Computed values

| crystal | space group | case | theory | remark | result |
|---|---|---|---|---|---|
| hydroxylated monoclinic ZrO2(-111), with 4.5 bridging OH per nm² | - | reaction [C4H9S]* + HfCl4 → Cl* + [C4H9S]HfCl3 at a full inhibitor layer of butanethiol (bound by BuSH + OH* → C4H9S* + H2O; 3.0 per nm²), less one molecule per cell,, 1.33 nm² cell | HSE06-D3(BJ)//r²SCAN+rVV10 | not checked against measurements; from a constrained structure, not a true saddle; the products lie above the transition state; the top may be a constrained point on the way into the layer | TS energy relative to separated reactants -1.50 eV |
| aqueous half-reaction [VOCl(H2O)4]⁺ + e⁻ ⇌ [VCl(OH)2(H2O)3] | - | - | PBE0-D3(BJ)/SMD//B3LYP-D4 with no outer waters and a literature proton hydration energy | the same calculation in ωB97M-V/SMD missed its lab check; the method's mean absolute error on like measurements is 0.38 V | standard reduction potential vs. SHE 0.27 V |
| TiN(111), with a full layer of NH in the places of the next N | - | surface Ti atom (bonded to 6 N; 3.5 Å below the surface's top heavy atom; one of 12 alike) | PBEsol ΔSCF on r²SCAN+rVV10 geometries | its lab check passed, but had no case like this; an idealized termination | E$_{B}$(Ti 2p3/2) − E$_{B}$(substrate Ti 2p3/2) -0.01 eV |
| monoclinic HfO2 | P21/c | Ti migration by the vacancy mechanism, path: the lowest for long-range travel along one line, on Hf's site, paired with a vacancy of Hf, charge -4 | DFT-r2SCAN | a rival form or path lies close; not checked against measurements | lowest eigenvalue of the saddle-point elastic dipole tensor relative to the orientation-averaged ground state (positive for lattice expansion) -4.9 eV; middle eigenvalue of ΔP = P$_{saddle}$ − ⟨P$_{ground}$ state⟩, with ⟨ ⟩ the average over orientations (positive for lattice expansion) 6.1 eV; maximum eigenvalue of the elastic dipole difference P$_{saddle}$ − ⟨P$_{gs}$⟩, with ⟨ ⟩ the average over orientations (positive = expansive) 10.8 eV |
| amorphous SiO$_{2}$ surface at a coverage of 4.1 OH per nm² | - | F atom (in FN; bonded to N; accepting an H bond from O) of reacted NF3 (split into FNO (with O from the slab, with no bond to the surface) and 2 × F (on Si)), adsorbed at a surface density of 0.69 × 10¹⁴ per cm² | r²SCAN on r²SCAN+rVV10 geometries | one small patch, and a learned potential made the glass; the surface is metastable, as it has a lower form; other products may be lower | F Bader charge (ground state) -0.47 e |
| clean molybdenum (110) surface | - | reaction Mo(NtBu)2(NMe2)2 → Mo(NtBu)2(NMe2)* + NMe2* (Mo(NtBu)2(NMe2)2 = bis(tert-butylimido)bis(dimethylamido)molybdenum), surface cell area 1.54 nm², p = 10 Pa | transition-state theory on rev-vdW-DF2//r²SCAN+rVV10 | this method missed its lab check on sticking probabilities; with estimated vibrations | log10(net TOF / s⁻¹) at 150 °C, without competing reactions 4.1; log10(net TOF / s⁻¹) at 250 °C, without competing reactions 4.1; log10(net TOF / s⁻¹) at 350 °C, without competing reactions 3.9; log10(net TOF / s⁻¹) at 450 °C, without competing reactions 3.7 |
| wurtzite AlN with Si on 12.5% of the cation sites and compensating vacancies on 4.17% of the cation sites | - | stress-free, one quasi-random Al40Si6N48 cell | r²SCAN+rVV10 | - | average effective coordination number of Al 4.0; average bond distance of Al to its bonded neighbors 1.883 Å; average effective coordination number of Si 3.8; average bond distance of Si to its bonded neighbors 1.756 Å; average effective coordination number of N 3.8; average bond distance of N to its bonded neighbors 1.862 Å |
| amorphous-phase InGaZnO$_{4}$ | - | O atom (bonded to 1 In and 2 Zn; 3.53 Å from the defect) at interstitial H (charge +1; as a hydroxyl; nearest metals Ga at 2.5 Å, Zn at 2.5 Å, Zn at 2.5 Å, Zn at 2.6 Å and Ga at 3.0 Å) | LAK on r²SCAN geometries | such values missed their lab check; a learned potential made the glass | oxygen-17 quadrupolar coupling C_Q 2.99 MHz |
| decomposition of adsorbed Al(CH$_{3}$CH(CH$_{2}$)CH$_{3}$)(Me-amd) to adsorbed Al(Me-amd) and adsorbed CH$_{3}$CH(CH$_{2}$)CH$_{3}$ on the Al/Co-terminated (110) surface of CoAl | - | Me-amd: N,N'-dimethylacetamidinate | harmonic transition-state theory on rev-vdW-DF2 | this method missed its lab check on barriers | log10(k$_{1}$/s⁻¹), forward step, T = 200 °C 11.8; log10(k$_{1}$/s⁻¹), forward step, T = 300 °C 12.2; log10(k$_{1}$/s⁻¹), forward step, T = 400 °C 12.5; 300 °C reverse rate constant per site at unit coverages, log10(k/s⁻¹) 8.6 |
| amorphous mixed oxide of indium, gallium and zinc in the atomic proportions 10:1:1 | - | In atom (with a share of the trapped electrons; neighbours O at 2.12, 2.15 and 2.16 Å; nearest metal In at 2.87 Å; 1.53 Å from the defect) at an O vacancy (charge 0; the missing O was bonded to 3 In; nearest metals In at 1.5 Å, In at 1.9 Å, In at 2.6 Å, In at 3.0 Å and In at 3.5 Å) | DFT-r2SCAN | such values missed their lab check, which had only other elements; a learned potential made the glass | quadrupole coupling constant C_Q of ¹¹⁵In -213 MHz; η$_{Q}$ 0.33 |
| single Pb atom on freestanding monolayer 1H-MoS$_{2}$ with one Mo and its six coordinating S atoms removed | - | adsorption configuration, supercell of 74 atoms excluding the adatom | HSE06+rVV10 on r²SCAN+rVV10 geometries | - | E$_{HOMO}$ vs. vacuum level on the side with the atom -6.19 eV; LUMO energy relative to the vacuum level on the atom's side -5.20 eV |
| gaseous ScCl(SH) | - | name: chloro(sulfanyl)scandium | ωB97M-V//ωB97X-D3(BJ) | not checked against measurements | IP_ad 6.95 eV |